Simulation summary

* EuZn [Pm-3m, cubic]: PBEsol electronic mean free path λ at room temperature weighted by contribution to the current 6.9 nm, current spin polarisation magnitude abs(P) 0.0 %
* MnRhAs [P-62m, hexagonal]: PBEsol electronic mean free path λ at room temperature weighted by contribution to the current 2.0 nm, current spin polarisation magnitude abs(P) 0.0 %